Simulation summary

CaMg3Se4 (space group Cm), under uniaxial strain of -1.2% in the [010] direction; r²SCAN; static dielectric constant κ 6.8
Fr2Au6SeS3 (space group Cm); r²SCAN; harmonic average of the effective mass of holes over crystal directions 0.657 mₑ; isotropic shear modulus μ (Hill approximation) 4.88 GPa; isotropic Young's modulus in the Voigt–Reuss–Hill (VRH) scheme 12.86 GPa; highest Gamma-point phonon wavenumber of the calculated cell 329.9 1/cm; alloy formation enthalpy from the P-3m1 parent compounds FrAu3Se2 and FrAu3S2 1.074 meV atom⁻¹; ν_H 0.317
CaRh2P2 (space group I4/mmm); GGA-PBEsol (remark: without LO-TO splitting); maximum zone-center phonon frequency (no LO-TO splitting) 423 1/cm
SbPO5 (space group P4/nmm); r2SCAN+D3(BJ)-ATM; computed bandgap energy 2.50 eV
In3GaS4 (space group Cmcm); mBEEF (remark: doubtful: it includes the strain energy of another functional's geometry); enthalpy of formation -0.56 eV per atom
Ba2RuZnN (space group P4/mmm); r²SCAN; lowest optical phonon frequency at Γ (imaginary shown as negative) 25.57 1/cm
Al6As5Sb (space group P-4m2); GW (G₀W₀@HSE06); computed bandgap energy 1.92 eV
WPt5 (space group P-62m), external pressure of 1.5 GPa; HSE06 (remark: without LO-TO splitting); maximum zone-center phonon frequency (no LO-TO splitting) 191 1/cm